According to rVV10, B at the Te position (3-fold site) in In₃Te₄ (space group R3̄m) (1-in-16 replacement) (remark: doubtful) has a D(E) averaged from about 0.4 eV below to about 0.4 eV above EF of 0.318 states/eV per atom.

According to SG4, Sn at the In position (site 5 of 5) in In₅Al₂N₃As₄ (space group R3m) (1-in-15 replacement) has a D(E) averaged from about 0.4 eV below to about 0.4 eV above EF of 0.084 states/eV per atom.